DFT results

GeSiO4 (C2221), (110) surface, 5.1 Å film
functional: PBE
surface energy γ: 0.53 J m-2

AlGaInAs₃ (P3m1, No. 156), (112̄0) slab, 8.2 Å film
functional: PBEsol
surface energy γ: 0.62 J m-2